Calculated properties

| Compound | Symmetry | Functional | Result |
|---|---|---|---|
| Ga$_{4}$K$_{2}$O$_{7}$ | P$\bar{3}$1m | r2SCAN shifted to the HSE06 gap | long-wavelength index of refraction 1.80; ion-clamped dielectric constant 3.25; 589 nm refractive index 1.83; long-wavelength birefringence 0.031; Δn at 589 nm 0.033; Abbe value 46 |
| C$_{10}$H$_{10}$MnN$_{4}$O$_{10}$ | P2$_{1}$/c | r2SCAN+rVV10 shifted to the HSE06 gap | long-wavelength index of refraction 1.69; ion-clamped dielectric constant 2.86; 589 nm refractive index 1.72; long-wavelength birefringence 0.355; Δn at 589 nm 0.386; Abbe value 34 |
| ordered EuI$_{1.5}$Br$_{0.5}$ | P3m1 | r2SCAN+rVV10 shifted to the HSE06 gap | long-wavelength index of refraction 1.88; ion-clamped dielectric constant 3.55; 589 nm refractive index 1.95; long-wavelength birefringence 0.069; Δn at 589 nm 0.098; Abbe value 16 |
| AcCd3P3 | P63/mmc | r2SCAN+rVV10 shifted to the HSE06 gap | long-wavelength index of refraction 3.22; ion-clamped dielectric constant 10.4; 589 nm refractive index 3.80; long-wavelength birefringence 0.133; Δn at 589 nm 0.080; direct-transition absorption onset at α = 1 × 10⁴ cm⁻¹ 1.71 eV |